Calculations on Br adsorbed on clean Si(100)-p(2×2) with tilted dimers, 13.5 atoms/nm² (A = 1.18 nm² per surface cell) with r2SCAN+rVV10 (remark: a rebuilt layer, which a real surface needn't reach; from a provisional projection) yield a mean ICOHP for Br-Si pairs where the added Br binds to 1 Si of -6.26 eV and an ICOBI-derived mean bond order of Br–Si bonds formed by added Br having 1 Si in the first coordination shell of 0.90.